{"formula": "BiSbS2I2", "sg": "Pmn2_1", "xc": "PBE+D3(BJ)", "lowest optical phonon at the zone centre (negative if imaginary) [cm⁻¹]": 28.34, "mean electronic relative permittivity": 10.65, "long-wavelength refractive index (mean over directions)": 3.263}
{"formula": "Hf2NbTiO8", "sg": "P-4m2", "xc": "PET-OMat-S (machine-learned potential)", "volume [Å³ per atom]": 11}